Calculated properties

1. CrWPt10 [I4/mmm]: PBEsol bulk modulus 286 GPa
2. ordered Al0.25Ga0.75P0.75Sb0.25 [P3m1, #156]: GFN1-xTB (tight binding) bulk modulus 65 GPa